{"formula": "zinc-blende Ge0.5Si0.5", "case": "point defect Ga(Ge), ordered model, charge -1", "xc": "r2SCAN meta-GGA", "nearest-neighbor Ga–Si distance (4 Si atoms) [Å]": 2.38, "spring constant along the Ga–Si axis for each of the 4 nearest Si atoms [eV/Å²]": 7.1}
{"formula": "4H-SiC", "sg": "P63mc", "case": "Ga on C's site, 4H polytype, hexagonal (h) C site, charge +1, 2 unpaired electrons", "xc": "r2SCAN meta-GGA", "nearest-neighbor Ga–Si distance [Å]": 2.16, "spring constant for stretching between gallium and the closest silicon atom [eV/Å²]": 16.6, "Ga–Si distance (2nd to 4th nearest Si atoms) [Å]": 2.22, "k_stretch(Ga–Si) for the 2nd–4th closest Si atoms to Ga [eV/Å²]": 10.3}